Simulation summary

## hexagonal Ru2ZrBa3O9 (No. 194)
r²SCAN+DMFT at 600 K with no U on the anions results
light transmittance τ_v (10 nm film, DMFT): 82.6 %
theoretical paramagnetic-state gap in the dynamical mean-field theory calculation of optical properties: 0.0 eV

## tetragonal Ti4N5 (No. 87)
r²SCAN+DMFT at 600 K with no U on the anions results
light transmittance τ_v (10 nm film, DMFT): 43.1 %
solar absorptance α_s of the smooth metallic surface (DMFT): 63 %
α(633 nm) from DMFT: 14.2 per μm
R(633 nm) from DMFT: 30 %
theoretical paramagnetic-state gap in the dynamical mean-field theory calculation of optical properties: 0.0 eV